Calculated properties

LiGaSi (No. 194) by PET-MAD-S 1.6 (machine-learned potential) -> G_VRH 22.77 GPa, modulus of elasticity (Hill average) 58.52 GPa, c11 162.3 GPa, c12 59.66 GPa, c13 8.42 GPa, c33 40.92 GPa
Ba2HfPtO6 (Fm-3m) by PBEsol -> G_VRH 98.94 GPa, modulus of elasticity (Hill average) 250.7 GPa, c11 362.2 GPa, c12 87.56 GPa, c44 79.25 GPa
Si2S3O (No. 5) by PBEsol -> G_VRH 23.74 GPa, modulus of elasticity (Hill average) 56.00 GPa, frequency of the highest optical mode at Γ in the computed cell 936.5 cm^-1, formation energy referenced to the I-42d phases of SiS2 and SiO2 66.46 meV/atom, ν (Hill average) 0.180, aggregate compressional wave velocity VP 5.126 km/s
BaSrBeAs2 (No. 36) by r2SCAN -> G_VRH 25.83 GPa, modulus of elasticity (Hill average) 64.00 GPa, ν (Hill average) 0.239, aggregate compressional wave velocity VP 4.138 km/s, aggregate shear-wave velocity VS 2.424 km/s, Debye temperature from elastic constants 260.4 K
Rb3Na2I5 (No. 71) by PET-OMat-S (machine-learned potential) -> G_VRH 4.76 GPa, modulus of elasticity (Hill average) 12.47 GPa, frequency of the highest optical mode at Γ in the computed cell 158.7 cm^-1, ν (Hill average) 0.309, aggregate compressional wave velocity VP 2.195 km/s, aggregate shear-wave velocity VS 1.154 km/s
MgZn2Cd2Te5 (No. 1) by PET-OMat-S (machine-learned potential) -> G_VRH 16.25 GPa, modulus of elasticity (Hill average) 42.52 GPa, frequency of the highest optical mode at Γ in the computed cell 236.8 cm^-1, formation energy referenced to the I-4 phases of MgZn4Te5 and MgCd4Te5 2.242 meV/atom, ν (Hill average) 0.308, aggregate compressional wave velocity VP 3.390 km/s
stannite Cu2ZnGeSe4 (I-42m) by PBEsol -> G_VRH 28.46 GPa, modulus of elasticity (Hill average) 75.14 GPa, c11 93.14 GPa, c12 57.14 GPa, c13 58.27 GPa, c33 92.54 GPa
Mg2AgAlTe4 (I-42m) by PET-OMAD-S (machine-learned potential) -> G_VRH 14.54 GPa, modulus of elasticity (Hill average) 38.88 GPa, c11 52.94 GPa, c12 33.76 GPa, c13 33.38 GPa, c33 51.80 GPa
HgZnSe2 (No. 26) by MACE-MPA-0 (machine-learned potential) -> G_VRH 17.26 GPa, modulus of elasticity (Hill average) 46.23 GPa, ν (Hill average) 0.339, aggregate compressional wave velocity VP 3.302 km/s, aggregate shear-wave velocity VS 1.630 km/s, Debye temperature from elastic constants 181.4 K
Co6ZnGaSn4 (No. 191) by PET-OMat-S (machine-learned potential) -> G_VRH 37.02 GPa, modulus of elasticity (Hill average) 100.3 GPa, c11 152.2 GPa, c12 119.7 GPa, c13 69.02 GPa, c33 210.8 GPa
Zr3VO (Pm-3m) by PET-OMat-S (machine-learned potential) -> G_VRH 39.68 GPa, modulus of elasticity (Hill average) 106.8 GPa, c11 159.1 GPa, c12 93.07 GPa, c44 44.87 GPa, ν (Hill average) 0.345
Ta4Mo3 (No. 191) by SevenNet-l3i5 (machine-learned potential) -> G_VRH 43.39 GPa, modulus of elasticity (Hill average) 122.5 GPa, c11 309.4 GPa, c12 227.0 GPa, c13 180.0 GPa, c33 289.9 GPa